| crystal | case | method | remark | binding energy E_b of the ruthenium 3d5/2 level with respect to the Fermi energy after calibration to one experimental line [eV] | Ru 3d5/2 BE shift from the substrate signal [eV] | initial-state component of the Ru 3d5/2 binding energy shift with respect to the substrate line [eV] | relaxation contribution to the Ru 3d5/2 chemical shift with respect to the substrate peak [eV] |
|---|---|---|---|---|---|---|---|
| clean Ru(0001) | surface Ru atom (bonded to 9 Ru, and to N of the adsorbate; 0.1 Å above the adsorbate-free surface's top heavy atom) beside intact adsorbed BuNH2, surface concentration Γ = 0.99 nm⁻² | r2SCAN ΔSCF on r2SCAN+rVV10 geometries | its lab check passed, but had no case like this | 279.83 | -0.16 | -0.14 | -0.02 |